First-principles data

When Bi1 S3 Sc1 (P2_1/m) (temperature: 600 K) is calculated with r2SCAN+rVV10, the lattice thermal conductivity (a) is 1.2 W/(m K), the lattice thermal conductivity (b) is 2.3 W/(m K) and the lattice thermal conductivity (c) is 0.94 W/(m K). We ran r2SCAN + SOC on negative charge carriers (e⁻) in β-GaS (P6_3/mmc) and found that its Seebeck coefficient at 900 K (doping 1e+18 per cm³) is -724 μV/K, its Seebeck coefficient at 900 K (doping 1e+19 per cm³) is -526 μV/K, its Seebeck coefficient at 900 K (doping 1e+20 per cm³) is -328 μV/K and its Seebeck coefficient at 900 K (doping 1e+21 per cm³) is -140 μV/K. We ran HSE06 + SOC on p-type conduction in Au1 La2 O1 P2 (C2/m) and found that its Seebeck coefficient at 900 K (doping 1e+18 per cm³) is -21 μV/K, its Seebeck coefficient at 900 K (doping 1e+19 per cm³) is 14 μV/K and its Seebeck coefficient at 900 K (doping 1e+20 per cm³) is 144 μV/K. When MgP2O6 (C2/c) (at 600 K) is calculated with r²SCAN, the cubic forces at classical thermal displacements percent of harmonic is 18, the four phonon percent of heat carrying phonons scattering is 33 and the tunnelling percent of conductivity is 51.